Simulation summary

Compound & Symmetry & Theory & Result \\
\hline
RbCaRhCl6 & P312 & r2SCAN with spin–orbit coupling & electronic band gap at the r2SCAN+SOC level 2.23 eV \\
Ni2Sn2Sb & P2_1/m & r²SCAN & spectral reflectance R(λ) at 450 nm 57 %; spectral reflectance R(λ) at 550 nm 61 %; spectral reflectance R(λ) at 633 nm 66 %; spectral reflectance R(λ) at 650 nm 66 % \\
YRh2IrGa4 & R-3m & r²SCAN & N(E_F) including spin-orbit coupling 0.29 per eV per atom \\
Fr2CdSn & Cmcm & r²SCAN & average net Bader charge per Fr atom 0.65 e; average net Bader charge per Cd atom -0.29 e; average net Bader charge per Sn atom -1.00 e \\
Sr3Ag2Sn4 & C2/m & r²SCAN & volume-normalised absorption cross-section of a small spherical particle in water over 400–700 nm 13 μm²/μm³; volume-normalised absorption cross-section of a small spherical particle in water over 700–1350 nm 6.9 μm²/μm³ \\
V5O6(BO3) & Cmc2_1 & r2SCAN+U & effective mass of electrons 30.00 m_0 \\
Na3CeAc2Se6 & C2/m & r2SCAN+rVV10 & effective mass of electrons 23.00 m_0 \\
Yb3Cu4Si4 & Immm & r²SCAN & μ_0M 0.060 T; spin polarisation P(E_F) -53 % \\
CaMo5O8 & P2_1/c & r2SCAN+U & energy above the convex hull 228 meV/atom; ρ_calc 6.08 g cm⁻³ \\
LiAc4AgO8 & Cmmm & r²SCAN & effective mass of electrons 1.20 m_0 \\
Ca3MgPd8 & R3m & r²SCAN & hyperbolic bandwidth 0.00 eV; avg. Im ε_inter for λ from 800 to 2500 nm 40 \\
Cs2SnPo3 & C2/m & r2SCAN+rVV10 & E_f -0.71 eV per atom \\
C4H16Cl4N2O2Pd & P2_1/c & HSE & theoretical E_g (with SOC) 3.52 eV \\
NaCuThS3 & Cmcm & r2SCAN shifted to the HSE06 gap & n_∞ 2.38; electronic contribution to the dielectric constant 5.68; index of refraction n for 589 nm light 2.53; birefringence Δn at long wavelengths 0.207; optical anisotropy Δn (589 nm) 0.251; Abbe number V_d 12 \\
LiPb2YTe4 & P2/m & r2SCAN shifted to the HSE06 gap with spin–orbit coupling & theoretical absorption edge offset above E_g 0.25 eV; absorption threshold for vertical transitions at α = 10 μm⁻¹ 1.72 eV; direct absorption coefficient at 589 nm 15 per μm; η_max of an ideal 0.5 μm thick solar cell (direct transitions only) 21.3 % \\
FeSb(P2O7)2 & Pna2_1 & r2SCAN+U & P–O nearest-neighbor distance 1.48 angstrom; Sb–O nearest-neighbor distance 1.94 angstrom; Fe–O nearest-neighbor distance 1.96 angstrom \\